Computed values

r2SCAN on HSE06 geometries gives copper at the germanium position (Cu_{Ge}) in rutile GeO2 (charge -1, spin 1, about D2h symmetry, nucleus: Ge with 6 O at 1.84 to 1.92 Å, 2.85 Å from the atom with the most spin, mean of 2 alike) a quadrupole coupling eQVzz/h of ⁷³Ge of -22.7 MHz and a net spin on the atom (in its Voronoi cell) of -0.001 electrons.